Task: estimate the DFT (PBEsol) result for Al3PAsSb (space group P3m1) ((11-20) in-plane biaxial strain of +0.8%).
Answer: frequency of the lowest Γ-point optical mode (negative values denote imaginary frequencies) 52.45 cm⁻¹, κ_l,avg (300 K) 26.50 W/m-K, κ_L (⊥ c, 300 K) 30.38 W/m-K, lattice thermal conductivity parallel to c (300 K) 18.74 W/m-K and isotropic average of the lattice thermal conductivity tensor at 300 K in the absence of isotopic disorder 26.84 W/m-K

Task: estimate the DFT-LDA result for Mg4SnSiO8 (space group P3m1).
Answer: calculated minimum direct band gap 2.990 eV

Q: What does DFT (r2SCAN) give for InAgPdAu (space group Pmmm)?
A: The density is 12.53 g cm⁻³, the mean nearest-neighbor separation is 2.853 Å, the lattice parameter a is 3.908 Å, the cell length b is 4.157 Å, the unit-cell edge length c is 4.291 Å and the average distance from the Au site to its 12 nearest neighbors is 2.914 Å.

Task: estimate the DFT (PBEsol) result for Cu2Ca2AsSb (space group P-6m2) (+2.4% equibiaxial strain in (10-10), other strain components zero).
Answer: calculated E_g 0.00 eV

Q: What does PET-OMat-S (machine-learned potential) give for WMoVC3 (space group P-6)?
A: The elastic constant C44 is 189.0 GPa, the ν_VRH is 0.247, the longitudinal wave velocity of the polycrystalline aggregate is 7.840 km s⁻¹, the v_t (polycrystal) is 4.545 km s⁻¹ and the Debye characteristic temperature from elastic data is 695.7 K.

Task: estimate the GW (G0W0@r2SCAN) result for Cs2H2FBr3 (space group Fmm2).
Answer: calculated E_g 6.76 eV

Task: estimate the r2SCAN+D3(BJ) result for AgGaTeS (space group I212121) (remark: doubtful: it includes the strain energy of another functional's geometry).
Answer: heat of formation -0.46 eV/atom

Task: estimate the CAM-B3LYP result for Mg2GeSiAs4 (space group I-4) (at the lattice parameters of Mg2SnSiAs4).
Answer: calculated E_g 3.98 eV

Task: estimate the DFT (r2SCAN) result for CuAg2C3N3S3 (space group Cm) (+1.2% biaxial strain in the (001) plane).
Answer: static dielectric constant 6.4

Task: estimate the hybrid DFT (HSE06) result for Pd2Mg3Ca2 (space group C2/m).
Answer: cell volume per atom 23.2 Å^3/atom

Q: What does r2SCAN+rVV10 give for Sn2Pb3MgTe6 (space group C2/m)?
A: The calculated E_g is 0.76 eV.

Q: What does DFT (r2SCAN) give for ordered In0.25Al0.75Sb (space group I-42m)?
A: The density is 4.598 g cm⁻³, the mean nearest-neighbor separation is 2.694 Å, the lattice parameter a is 6.273 Å, the unit-cell edge length c is 12.53 Å and the average distance from the Sb site to its 4 nearest neighbors is 2.717 Å.